Calculated properties

S3Se3Ta2Te2 in C2, 2 + 2 superlattice | DFT (PBEsol) | density: 6.973 g/cm³ | mean distance to the nearest neighbour: 2.545 Å | lattice constant a: 8.337 Å | lattice constant b: 8.527 Å | lattice constant c: 12.73 Å | β of the conventional cell: 90.02 °
S2Ta, two-dimensional structure, two layers, parallel, S over a hollow | r2SCAN meta-GGA | density of states within about 0.2 eV of the Fermi level: 0.761 states/eV per atom
LaNRh2Si2 in I4/mmm | r2SCAN meta-GGA | lattice constant a: 4.030 Å | lattice constant c: 11.72 Å | density: 7.237 g/cm³ | mean distance to the nearest neighbour: 2.121 Å | mean distance from N to its 2 nearest neighbours: 1.727 Å
AlInK2Sb2 in Cm, 1 + 1 superlattice | SG4 (remark: doubtful: it includes the strain energy of another functional's geometry) | formation energy: -0.26 eV/atom
AgRh2 in P-3m1 | BLYP | density of states within about 0.4 eV of the Fermi level: 1.452 states/eV per atom
Al3AsGa3N3P2 in P1, 2 + 2 superlattice | DFT (PBEsol) | volume: 15.3 Å³/atom
AlO4V in Fd-3m | DFT-LDA | hole mass (harmonic mean over directions): 1.386 m_e
CsKN4NbV in F-43m, 1 + 1 superlattice | r2SCAN meta-GGA | formation energy: -0.98 eV/atom
Al2LuNi in Cmcm | MACE-MPA-0 (machine-learned potential) | formation energy: -0.66 eV/atom
Ag2HfPd2Rh2Zr in Pmmm, 1 + 1 superlattice | DFT-LDA | density of states within about 0.4 eV of the Fermi level: 0.327 states/eV per atom
Cd2N3Ta in Cmc21 | HSE06+BSE | refractive index at 589 nm with excitons: 2.768
NOTi4Zn2 in Amm2, 1 + 1 superlattice | r2SCAN meta-GGA | density of states within about 0.4 eV of the Fermi level: 0.569 states/eV per atom